MACE-MPA-0 (machine-learned potential) gives Ta2TiSiC4 [P3m1] (+2% biaxial strain in the (10-10) plane) an average volume per atom of 13.1 A^3/atom.
r2SCAN meta-GGA gives P13C2 [R-3m, no. 166] an average volume per atom of 17.7 A^3/atom.
PET-OMat-S (machine-learned potential) gives CaNiSn [P4/nmm] (+1% uniaxial strain along [001]) an average volume per atom of 22.8 A^3/atom.
r2SCAN meta-GGA gives IrGe2 [Fm-3m, no. 225] an average volume per atom of 17.3 A^3/atom.